According to HISS, BaSrCa2Zn2N4 in Amm2 has an atomic volume of 18.6 A^3/atom.
According to r2SCAN, Al6Cu3Ni in P3m1 has an atomic volume of 14.2 A^3/atom.
According to MACE-MPA-0 (machine-learned potential), WNb2Ge2 in P4/mbm has an atomic volume of 16.0 A^3/atom.
According to MACE-MPA-0 (machine-learned potential), HfMg2O4 in C2/m has an atomic volume of 13.2 A^3/atom.
According to PBEsol, V3Ti2Si4 in P21/c has an atomic volume of 13.5 A^3/atom.
According to PET-MAD-S 1.6 (machine-learned potential), Pt3Te2Se in R32 has an atomic volume of 21.1 A^3/atom.
At the r²SCAN+D3(BJ) level, YTiPt in P-62m shows an atomic volume of 20.3 A^3/atom.
According to BEEF-vdW, ZnAg5P in P4/mmm has an atomic volume of 18.6 A^3/atom.